At the r²SCAN on HSE06 geometries level, Fe_C in diamond (carbon) (charge -1, spin 1/2, about C3v symmetry, nucleus: C with 4 C at 1.49 to 1.55 Å, 2.51 Å from the atom with the most spin, mean of 3 alike) (remark: in a test radical the isotropic part was over 25% off the all-electron value) shows an isotropic HFCC for ¹³C of -15.1 MHz and a b(¹³C) (where A∥ = a + 2b) of 0.56 MHz.
At the r2SCAN level, an O atom (bonded to 2 In and 2 Zn; 2.53 Å from the defect) at interstitial H (charge -1; as H on metal; nearest metals Zn at 1.7 Å, In at 1.9 Å, Zn at 2.5 Å, Ga at 2.9 Å and In at 3.2 Å) in amorphous oxide with a metal composition of In:Ga:Zn = 5:1:3 (remark: such values missed their lab check; a learned potential made the glass; usually not the lowest form at this charge) shows a ¹⁷O quadrupolar coupling constant C_Q of 3.88 MHz and an electric-field-gradient (EFG) asymmetry η of 0.55.
At the B3LYP-D4/C-PCM level, intermediate INT1 of aqueous-phase Si–N bond scission by H2PO4⁻ in the Si3N4 model cluster Si(NH2)2(OH)-N(SiH3)2 (3 further explicit waters, etchant at 1 mol/L, associative path; at this point: adduct) shows an interatomic distance r(Si-N) for the bond to the departing group of 1.752 Å.
At the rev-vdW-DF2 level, CHCHC adsorbed on Al/Cu-terminated θ-CuAl2(101) shows a nearest surface Al distance from adsorbate C of 1.96 Å, a nearest surface Cu distance from adsorbate C of 2.18 Å, a d_max(C-C) within the adsorbate of 1.46 Å and a C–H bond distance in the adsorbate of 1.10 Å.
According to r2SCAN, a vacancy of Hf next to a vacancy of O in monoclinic HfO2 (P21/c) (on the O site with 3 Hf neighbours at a mean 2.08 Å, net spin 1 μB at charge +1 and 0 μB at charge 0) (remark: this method missed its lab check) has a (0/+1) donor level above the valence band of 0.61 eV and a (0/+1) donor level below the conduction band of 3.98 eV.
According to r²SCAN on r²SCAN+rVV10 geometries, a surface Ru atom (bonded to 9 Ru, and to Cl of the adsorbate; 1.2 Å below the adsorbate-free surface's top heavy atom; one of 2 alike) beside intact adsorbed WCl5 on Ru(0001), with a quarter layer of O in hcp hollows (2×2) (coverage 0.99 per nm²) has a ground-state q_Bader(Ru) of 0.11 e and a Ru Bader charge (core-hole state, incl. hole charge) of -0.19 e.
According to r2SCAN, Zr segregant at the O-terminated Ir(111)/SiO2(0001) coincidence interface (SiO2 as α-quartz) (ground-state interstitial site, one solute per 0.83 nm² of interface, 13:4 surface-cell match, rotation angle 13.9°, SiO2 under -0.4% and -0.4% in-plane strain) (remark: not checked against measurements; an idealized interface, with no sites tried inside the SiO2; the partner has distorted; may depend strongly on the coverage) has a segregation energy from substitutional solution in bulk iridium (negative when the solute is bound) of -4.18 eV.
According to r²SCAN molecular dynamics, a recoiling O atom in InGaZnO4 (layered, Ga/Zn-ordered structure, axes b < a < c, bonded to 3 In and 1 Zn, 182-atom cell at 0 K, kicked about 3° off [001], 60° from pointing at a bonded neighbour, on a line that passes 1.7 Å from the Zn atom 4.1 Å ahead) has a max. PKA displacement (E_PKA = 11.9 eV) of 2.56 Å and a max. PKA displacement (E_PKA = 13.1 eV) of 2.86 Å.
At the LAK on r²SCAN geometries level, an In atom (bonded to 6 O; to 5 O without the defect; 2.83 Å from the defect) at an O vacancy holding two H (charge +2; as one H on metal and a hydroxyl; the missing O was bonded to 2 Ga and 1 Zn; nearest metals Ga at 1.8 Å, Zn at 1.9 Å, Ga at 2.8 Å, Ga at 3.2 Å and In at 3.5 Å) in amorphous oxide with a metal composition of In:Ga:Zn = 10:1:1 (remark: such values missed their lab check, which had only other elements; a learned potential made the glass) shows a ¹¹⁵In nuclear quadrupole coupling constant (C_Q) of -327 MHz.
According to r2SCAN, the (N_i + B_Ga) complex in gallium nitride (GaN) (charge +2, Cs symmetry, local vibrational mode: the 5th highest of 11, mostly of atoms other than the defect's N and B) has a ¹¹B→¹⁰B isotope shift of the harmonic frequency for the defect's B atom of 2.3 cm^-1.
At the binary-encounter-Bethe (BEB) theory on Hartree-Fock orbitals with an ωB97M-V threshold level, gaseous B(OiPr)2 (name: diisopropoxoboron) (remark: this method missed its lab check) shows a total electron ionization (EI) cross-section maximum of 19.9 Å².
According to ωB97X-D3(BJ), the gas-phase reaction WBr5 + CH3CH2OH → W(CH3CH2O)Br4 + HBr has a W-O bond length in the first product (bond formed by the reaction) of 1.78 Å, a Mayer bond order of the first product's new tungsten–oxygen bond of 1.33, a q_Hirshfeld(W) in product 1 of 0.49 e, a newly formed H–Br bond distance in product 2 of 1.42 Å and a Mayer bond order (MBO) of the newly formed H–Br bond in the second product of 0.99.
According to PBEsol on rescaled r²SCAN geometries, B trapped at a vacancy of Co in CoSi2 (Fm-3m) (B next to 8 Si) (remark: not checked against measurements; the lowest interstitial has a host atom off its site, which may take a high barrier to reach; in the undisturbed crystal it would dissolve less, bind to vacancies much more strongly and perhaps move faster) has an E_b of interstitial B to the vacancy (no ZPE, E_b > 0 for attraction) of 1.36 eV and a vacancy trap binding energy for the boron interstitial (attraction positive, r2SCAN ZPVE included) of 1.36 eV.
According to HSE06 ΔSCF on r²SCAN+rVV10 geometries, a C atom (bonded to 2 H, C and S) of intact adsorbed EtSH on bare Si0.5Ge0.5(100), with buckled dimers (p(2×2)) (coverage 0.82 per nm²) (remark: not checked against measurements; one random arrangement of the alloy; less sure, as electrons probably drifted into a level that the hole pulls down) has a C 1s CLS relative to C bonded to 2 H, C and S in gas-phase ethanethiol of -0.83 eV.
According to r²SCAN ΔSCF on r²SCAN+rVV10 geometries, a Cl atom (in Cl4MoO; bonded to Mo) of reacted MoOCl4 (split into Cl4Mo (on N and Ta) and O (on Ta)) on bare cubic TaN(100), distorted (coverage 0.65 per nm²) (remark: not checked against measurements; the thin slab distorts; the surface is metastable, as it has a lower form; the slab is probably too thin, so it may be 0.4 eV off; other products may be lower) has a Cl 2p3/2 binding energy shift relative to Cl bonded to Mo in gas-phase MoOCl4 (work function of the adsorbate-free surface added) of -5.26 eV, a Cl 2p3/2 BE shift, initial-state part (adsorbate-free surface WF added, reference: Cl bonded to Mo in gas-phase MoOCl4) of -3.69 eV and an electronic relaxation part of the work-function-corrected chlorine 2p3/2 XPS shift vs. Cl attached to Mo in MoOCl4 vapour (Φ of the adsorbate-free surface added) of -1.57 eV.
At the rev-vdW-DF2 level, CH3CH2CHC adsorbed on Si-terminated HfSi(210) (axes b < c < a) (remark: this method missed its lab check) shows a formation energy referenced to gas-phase CH4 and H2 of 3.09 eV.
At the LAK on r²SCAN geometries level, an O atom (bonded to 1 Ga and 3 Zn at 1.82 to 2.23 Å) in amorphous oxide with a metal composition of In:Ga:Zn = 2:1:3 (defect-free, melt-quenched sample 5) (remark: such values missed their lab check; a learned potential made the glass) shows a ¹⁷O quadrupolar coupling constant C_Q of -2.38 MHz.
According to ωB97X-D3(BJ), the reactant complex of the gas-phase protolysis Sc(MeCp)3 + N2H4 → Sc(NH2NH)(MeCp)2 + MeCpH (singlet; MeCpH: 1-methylcyclopentadiene) has a H–C separation for the bond created by the reaction of 2.28 Å and a MBO(H–C) for the bond formed during the reaction of 0.06.
According to HSE06, substitutional Ti at the W site in a freestanding 2H-WS2 monolayer under a compressive biaxial strain of 2% (remark: depends on the cell's size; such values missed their lab check) has a (0/+1) donor level above the valence band of -0.11 eV, a (0/+1) donor level below the conduction band of 2.66 eV and a (+1/0) charge transition level relative to the vacuum level of -6.14 eV.
At the PBE0-D3(BJ)/SMD//B3LYP-D4 level, Si–O bond cleavage in Si(OSiH3)F2-OSiH3 (a cluster model of SiO2) by HF2⁻ in aqueous solution (2 additional explicit water molecules, 1 M etchant, associative mechanism) (remark: this method missed its lab check; in ωB97M-V/SMD it lies below a neighboring minimum, so is no barrier from that side) shows a Gibbs free energy of TS3 (H transfer) relative to the separated reactants at 25 °C of 26.6 kJ mol⁻¹.
At the r²SCAN + harmonic transition-state theory level, an additional Ar atom in a-Ta36Si14N50 (averaged over structural models, excluding tunneling) (remark: not checked against measurements; one hop may have a higher saddle; mostly host atoms move at a saddle, so the prefactor is poor; the glass itself settled at a site, which makes this unsure; the chain of hops may not join up in DFT; leaves out a cell with no converged saddle; for H in metallic glasses such barriers are mostly above the measured ones; a learned potential made the glass; may be off by several orders of magnitude) shows a base-10 logarithm of the diffusivity in m²/s at 25 °C of -91.0, a base-10 logarithm of the diffusivity in m²/s at 100 °C of -74.1 and a base-10 logarithm of the diffusivity in m²/s at 400 °C of -44.1.
At the PBEsol on HSE06 geometries level, the (La_Hf + Ga_Hf) complex in ordered Hf0.5Zr0.5O2 (Pc) (polar orthorhombic phase, Hf and Zr in alternate (001) planes, charge -1, spin 1/2, about C1 symmetry, nucleus: O with 1 Ga at 1.93 Å, 1 O at 2.09 Å, 1 Zr at 2.13 Å and 1 La at 2.44 Å, 2.09 Å from the atom with the most spin) (remark: this charge is never the stable one; the sign means little, as η is near 1) shows a C_Q(¹⁷O) of 5.72 MHz.
At the PBE0-D3(BJ) on r²SCAN+rVV10 geometries level, one CO2 molecule in TiSi2O6 with an amorphous structure (most stable location in one simulation box, center-to-nearest-atom distance in undisturbed glass: 2.62 Å, shortest contact: O···Ti 2.28 Å) (remark: not checked against measurements; a learned potential made the glass; bonds of the glass change; for the intact gas, which may also react with the glass; counted from a lower form of the glass) shows an E_sol (vs. free gas, < 0 if bound) of -0.18 eV.
At the HSE06 level, interstitial hydrogen in amorphous indium gallium oxide (In:Ga = 3:1) (180-atom model no. 4, E_F = E_CBM, chemical potential from ½H2) (remark: a learned potential made the glass; not checked against measurements; corrected for the glass's own relaxation) shows a site-minimum formation energy, charge +1 of -1.26 eV.
According to r²SCAN-D4//ωB97X-D3(BJ), the gas-phase dissociation SbH(tBu)2 → SbH(tBu) + tBu (remark: not checked against measurements) has a 0 K bond dissociation energy of 1.72 eV.
According to G0W0@ωB97X-D3(BJ)//ωB97X-D3(BJ), gaseous HOF (name: hypofluorous acid) (remark: not checked against measurements) has an ionisation energy of occupied level 6, counted from the highest, degenerate levels grouped of 31.6 eV and an ionisation energy of occupied level 7, counted from the highest, degenerate levels grouped of 39.7 eV.
At the ωB97X-D3(BJ) level, the first-order saddle point along the gas-phase oxidative-addition pathway from MoCl4 + H2S to MoH(SH)Cl4 (on the singlet potential energy surface) shows a breaking S–H bond length of 1.61 Å, a MBO(S–H) for the breaking bond of 0.44, a length of the forming Mo–S bond of 2.38 Å, a Mayer bond order between the bond-forming Mo and S atoms of 0.97, a length of the forming Mo–H bond of 1.70 Å and a Mayer bond order between the bond-forming Mo and H atoms of 0.50.
At the HSE06 on r²SCAN geometries level, an O atom (neighbours Ga at 1.77 Å (which has 3 O), Zn at 1.98 Å (4 O), Zn at 2.04 Å (4 O); 3.35 Å from the defect) at an O vacancy (charge +2; the missing O was bonded to 1 Ga and 2 Zn; nearest metals Zn at 1.7 Å, Ga at 2.6 Å, Zn at 3.1 Å, Zn at 3.2 Å and Ga at 3.3 Å) in amorphous Ga-Zn oxide (Ga:Zn = 1:2) (remark: such values missed their lab check; a learned potential made the glass) shows a ¹⁷O quadrupolar coupling constant C_Q of 6.24 MHz and an electric-field-gradient (EFG) asymmetry η of 0.24.
According to HSE06 on r²SCAN+rVV10 geometries, the nonpolar orthorhombic Pbcn polymorph of HfO2 at an Gd cation fraction of 6.25% and a compensating O-vacancy site fraction of 1.56% (coherent with the (001) plane of the polar phase at -3% biaxial strain, in its own most stable orientation, one SQS supercell (Hf30Gd2O63)) (remark: not checked against measurements; 4f levels left out) has a theoretical band gap (counting any defect levels) of 4.82 eV.
At the r²SCAN + a Boltzmann size-effect model level, MoB (I41/amd) ((111) top surface, current in that plane and perpendicular to [1-10], single crystal with fully diffuse surfaces) (remark: not checked against measurements; its bulk resistivity comes from a calculation that missed its lab check) shows a 295 K resistivity of a 5 nm-thick film of 30.3 μΩ cm, a 295 K resistivity of a 10 nm-thick film of 23.4 μΩ cm and a 295 K resistivity of a 20 nm-thick film of 19.7 μΩ cm.
At the optB88-vdW on rev-vdW-DF2 geometries level, an ordered monolayer of the amine C6H7N (R-NH2 → RNH2*, R = phenyl) on clean ZrN(100) surface (remark: this kind of calculation missed its lab check) shows a surface density that minimises the energy per adsorbed molecule (3.18, 3.82 and 4.77 compared) of 3.18 molecules/nm².
At the r2SCAN level, an In atom (bonded to 6 O; 3.61 Å from the defect) at an O vacancy with one H 3.1 Å away (charge -1; as H on metal; the missing O was bonded to 3 Ga; the metals nearest to the vacant site are Ga at 1.6 Å, Ga at 2.3 Å, Ga at 2.6 Å, Ga at 3.0 Å and Zn at 3.2 Å) in amorphous oxide with a metal composition of In:Ga:Zn = 1:4:1 (remark: not checked against measurements; a learned potential made the glass; it may ionize in a larger cell; metals trap two of the electrons, and in HSE06 such forms are almost never as stable as charge +1; includes a lasting rearrangement of the glass; without the cell's charged background, about 0.2 eV higher per unit of positive charge; with the core hole its sign may differ) shows an In 1s binding energy shift in the initial-state approximation, relative to the In mean in the pristine film of -0.13 eV and an In 1s binding energy shift without final-state effects, relative to the same atom in the absence of the defect of 0.01 eV.